formula	space group	lab value	functional	result
ZnPbSSe	R-3m	-	PET-MAD-S 1.6 (machine-learned potential)	elastic constant C44 31.76 GPa; Poisson's ratio (Hill average) 0.347; longitudinal speed of sound in a polycrystal 3.663 km/s; transverse speed of sound in a polycrystal 1.772 km/s; elastic Debye temperature 210.7 K
AgPtF6	R-3	-	PET-MAD-S 1.6 (machine-learned potential)	elastic constant C44 1.35 GPa; Poisson's ratio (Hill average) 0.438
CuPtCo2	P4mm	-	PET-OMat-S (machine-learned potential)	elastic constant C44 112.0 GPa; Poisson's ratio (Hill average) 0.306; longitudinal speed of sound in a polycrystal 4.838 km/s; transverse speed of sound in a polycrystal 2.555 km/s; elastic Debye temperature 367.2 K
fcc Au	-	C44 = 42 GPa (fcc), Poisson's ratio = 0.412 (from Voigt-averaged single-crystal constants), longitudinal speed of sound = 3240 m/s, or 3.24 km/s (293 K, hard drawn), transverse speed of sound = 1.225 km/s (cubic, 0 K), Debye temperature = 170 K (3-layer polytype, calorimetric, Debye curve fitted where Cm = half of 3R)	r²SCAN	elastic constant C44 26.23 GPa; Poisson's ratio (Hill average) 0.443; longitudinal speed of sound in a polycrystal 3.107 km/s; transverse speed of sound in a polycrystal 0.996 km/s; elastic Debye temperature 129.9 K